| formula | space group | system | theory | result |
|---|---|---|---|---|
| ordered Cd0.75Zn0.25Se | P-43m, no. 215 | using the Cd3ZnS4 cell parameters | DFT-PBEsol | birefringence (extraordinary less ordinary index) 0.000 |
| Cs3RbOI2 | Immm, no. 71 | using the Cs3RbOBr2 cell parameters | DFT-HSE06 | calculated band gap 2.05 eV |